UPdSb2 (space group No. 129); DFT-r2SCAN; U spin moment magnitude (with SOC): 2.27 μB